Computed values

tetragonal Ni2Cu2InSn (I4mm, No. 107)
functional: MACE-MPA-0 (machine-learned potential)
G_VRH: 31.64 GPa
VRH-averaged elastic modulus E: 85.89 GPa
elastic modulus C11: 117.4 GPa
elastic modulus C12: 85.42 GPa
elastic modulus C13: 87.03 GPa
elastic modulus C33: 161.7 GPa

orthorhombic MgZn2Ge3 (Cmmm, No. 65)
functional: PBEsol+D3(BJ)
near-Fermi-level density of states (DOS, window half-width ≈ 0.2 eV): 0.360 states/eV per atom

rhombohedral LaCoH6 (R-3m, No. 166), -1.5% biaxial strain in the (0001) plane
functional: PBEsol
remark: without LO-TO splitting
top zone-centre optical mode: 1936 cm⁻¹

tetragonal CuSnP2 (I-42d, No. 122)
functional: MN15-L
near-Fermi-level density of states (DOS, window half-width ≈ 0.2 eV): 0.497 states/eV per atom

monoclinic Hg2CdSTe2 (Cm, No. 8), on the lattice of Hg2ZnSTe2
functional: mBJ
calculated energy band gap: 0.61 eV

ScPt2Ag (I4/mmm)
functional: HSE12s
calculated energy band gap: 0.00 eV

CsMg2GaSe4 (I-42m)
functional: PBEsol
directionally averaged hole effective mass (harmonic mean): 0.582 m0
G_VRH: 12.93 GPa
VRH-averaged elastic modulus E: 34.59 GPa
Poisson's ratio (Hill): 0.338
longitudinal sound speed in the polycrystalline material: 3.542 km s⁻¹

orthorhombic TiZr2N (Immm, No. 71), on the lattice of HfZr2N
functional: LAK
near-Fermi-level density of states (DOS, window half-width ≈ 0.2 eV): 0.522 states/eV per atom
Fermi-surface average of v_F: 3.496 10⁵ m/s

tetragonal Cu5InSb (P4/mmm, No. 123)
functional: r2SCAN
near-Fermi-level density of states (DOS, window half-width ≈ 0.2 eV): 0.313 states/eV per atom

KNaCu2Se2 (P-3m1), -2% biaxial strain in the (0001) plane
functional: LDA
strain energy per atom: 9.374 meV atom⁻¹
mean in-plane normal stress in the tension-positive convention: -3.838 GPa

trigonal KIrTe2 (P-3m1, No. 164)
functional: PBEsol
V/N: 27.7 Å3/atom

Zn2GaPN4 (I-4)
functional: HSEsol
calculated minimum direct band gap: 4.562 eV